Computed values

| Crystal | Symmetry | Case | Theory | Result | measured |
|---|---|---|---|---|---|
| Cr2B2O5 | P-1 | - | r2SCAN+U+rVV10 | net magnetization 0.00 μB per atom | - |
| Ir2EuSi2 | P4/nmm | - | r²SCAN | G 61 GPa; Young's modulus (Y) 164 GPa | - |
| Ba2NdNbO6 | I4/m | no spin | GGA-PBE | density ρ 6.26 g/cc | Ba2NdNbO6 (Fm-3m): density = 6.534 g/cm³ |
| TcReMnMgO6 | P1 | - | r2SCAN+U | atomic volume 10.9 A^3/atom | - |